Simulation summary

InTaOBr2Cl2 in C2 was studied in r2SCAN+rVV10 shifted to the HSE06 gap, where its long-wavelength index of refraction equals 2.30, its electronic part of the relative permittivity (εel) equals 5.30, its real refractive index (589 nm) equals 2.56, its long-wavelength refractive-index anisotropy equals 0.247, its 589 nm birefringence equals 0.534 and its threshold energy for direct absorption of 1 per micrometer equals 2.50 eV.

Ru3ScZr2 in P4/mmm was studied in r2SCAN, where its mean Bader basin volume V_Bader of Sc equals 10.2 Å^3, its mean Bader basin volume V_Bader of Zr equals 12.9 Å^3 and its mean Bader basin volume V_Bader of Ru equals 22.0 Å^3.

BaF2O7Si2Y2 in P-1 was studied in r2SCAN, where its single-crystal elastic constant C45 equals 7.9 GPa, its single-crystal elastic constant C46 equals -3.7 GPa and its single-crystal elastic constant C56 equals -7.6 GPa.

Within r2SCAN+rVV10, GeTe4Y4 in C2/m is found to have an imaginary part of the interband dielectric function at 0.5 eV of 0.00, an imaginary part of the interband dielectric function at 0.75 eV of 1.9, an imaginary part of the interband dielectric function at 1 eV of 4.2, an imaginary part of the interband dielectric function at 1.25 eV of 6.4, an imaginary part of the interband dielectric function at 1.5 eV of 7.1 and an imaginary part of the interband dielectric function at 2 eV of 9.5.

CaMg5Bi4 in P-3m1 was studied in r2SCAN+rVV10, where its in-plane electron effective mass m*ab equals 0.23 m_0 and its me*[001] equals 0.59 m_0.

MnMoN2 in Pbcm was studied in GW (G0W0@r2SCAN), where its calculated energy band gap equals 0.84 eV.

Within r2SCAN, AlCuLa in P21/c is found to have a Vzz(La) of 10.5 ×10²¹ V/m², an asymmetry parameter of the electric field gradient at La of 0.25, a La quadrupolar coupling magnitude of 52.1 MHz, a highest NQR transition frequency for La of 11.1 MHz, a Vzz(Cu) of 6.39 ×10²¹ V/m² and an asymmetry parameter of the electric field gradient at Cu of 0.03.

Within r2SCAN+rVV10, GeRb3Se8U3 in R-3m is found to have an occupation n_4p per Rb atom of 6.0, a Rb 4p-band center vs. EF (occupied states) of -11.91 eV, an occupation n_6d per U atom of 2.2, an occupation n_5f per U atom of 3.0, a U 5f-band center vs. EF (occupied states) of -0.81 eV and an occupation n_4s per Ge atom of 1.9.